DFT results

diffusion of the pair of substitutional Si and a vacancy on Rh sites along the Σ3 (111)[1-10] symmetric tilt grain boundary in CsCl-type RhAl | RPBE (remark: not checked against measurements) | segregation energy from the same defect in bulk RhAl (negative if bound): -2.57 eV